* Te4O9 (space group R-3, #148), Te-site Bi (Bi_Te) (6-fold site), 1 in 8: EV93 net spin moment of the cell 0.995 μB, largest spin moment on one atom 0.067 μB
* Mg25Mn2Se27 (space group R3m, #160), far pair: HLE16 net spin moment of the cell 10 μB, largest spin moment on one atom 4.577 μB
* RaSrNiWO6 (space group F-43m), S substituting for O, 1 in 24: r2SCAN meta-GGA (remark: not the ground state) net spin moment of the cell 8 μB, largest spin moment on one atom 1.714 μB
* RbHgGaF6 (space group P312), neutral F interstitial, 27-atom cell: r2SCAN+D3(BJ) net spin moment of the cell 1 μB, largest spin moment on one atom 0.304 μB
* Mo2Se3Te (space group P-6m2, #187), Te-site Br (Br_Te), 1 in 6: DFT-LDA (remark: doubtful) net spin moment of the cell 0.208 μB, largest spin moment on one atom 0.038 μB
* Sn3PtS3Se5 (space group P3m1, #156), Pt-site Bi (Bi_Pt), 1 in 4: MS-B86bl (remark: doubtful: the moment doesn't fit the electron count, so bands are partly filled on this k-mesh) net spin moment of the cell 0.776 μB, largest spin moment on one atom 0.077 μB
* LiC2O2 (space group C2/m, #12), C-site P (P_C) (site 2 of 2), 1 in 20: DFT (PBEsol) net spin moment of the cell 1 μB, largest spin moment on one atom 0.127 μB
* ZnTe (space group P6422), Mo substituting for Zn, 1 in 12: EV93 net spin moment of the cell 2.002 μB, largest spin moment on one atom 1.720 μB
* CaY2Se4 (space group Imma, #74), Se-site Bi (Bi_Se) (4-fold site), 1 in 32: optPBE-vdW net spin moment of the cell 1.001 μB, largest spin moment on one atom 0.307 μB
* LiScC2O6 (space group R-3), B substituting for C, 1 in 8: r2SCAN+D3(BJ) net spin moment of the cell 1 μB, largest spin moment on one atom 0.201 μB
* L10 AuCu (space group P4/mmm, #123), Au-site Cr (Cr_Au), 1 in 16: optPBE-vdW (remark: doubtful) net spin moment of the cell 3.973 μB
* KNaBi2Ti4O12 (space group Amm2, #38), Bi-site Ge (Ge_Bi) (site 2 of 2), 1 in 4: vdW-DF-cx net spin moment of the cell 1 μB, largest spin moment on one atom 0.478 μB
* KFeO2 (space group I-42d), Rb substituting for K, 1 in 8: r2SCAN meta-GGA net spin moment of the cell 0.000 μB, largest spin moment on one atom 3.642 μB
* RbAgO2 (space group Pmmm, #47), O-site N (N_O), 1 in 16: r2SCAN meta-GGA net spin moment of the cell 1 μB, largest spin moment on one atom 0.812 μB
* SrHOI (space group P63mc), Te substituting for I, 1 in 8: mBEEF net spin moment of the cell 1 μB, largest spin moment on one atom 0.445 μB
* Cs2GeF2Cl4 (space group I4/mmm), Al substituting for Ge, 1 in 4: DFT (PBEsol) (remark: doubtful) net spin moment of the cell 0.444 μB, largest spin moment on one atom 0.045 μB